{"compound": "BaSrZn2O2S2", "space_group": "Amm2", "system": "-1.5% biaxial strain in the (001) plane", "method": "DFT (PBEsol)", "unit cell dimension a [Å]": 5.863, "lattice parameter b [Å]": 3.794, "cell parameter along the c axis [Å]": 12.72, "density [g/cm3]": 5.302, "mean nearest-neighbor separation [Å]": 2.235, "smallest first-neighbour distance of oxygen [Å]": 1.964}
{"compound": "ordered Ge1.5Si1.5N4", "space_group": "P-6, no. 174", "system": "+2.4% isotropic strain within the (0001) plane", "method": "DFT (PBE)", "out-of-plane strain normal to (0001) [%]": -0.849}